When a sheet of Mn2SeTe [P4mm] (1 layer) is calculated with rev-vdW-DF2 (remark: doubtful), the work function is 4.22 eV.

We ran PBE+D3(BJ) on molybdenum dioxide [#194] and found that its lattice constant a is 2.815 Å, its lattice constant c is 9.970 Å, its density is 6.213 g/cm³, its mean distance to the nearest neighbour is 2.035 Å and its mean distance from Mo to its 6 nearest neighbours is 2.035 Å. As measured, MoO2 (monoclinic (distorted rutile), P21/c) has a density of 6.5 g/cm³.

When body-centered tetragonal indium(001) surface (t_film = 20.2 Å) is calculated with PBEsol, the work function is 4.06 eV. When In (tetragonal, In type, I4/mmm) is measured, the work function is 4.08 eV.

When a neutral Mo vacancy in gamma-MoC [P-6m2] (36-atom cell, Mo-rich) is calculated with PBE, the defect formation energy is 5.88 eV.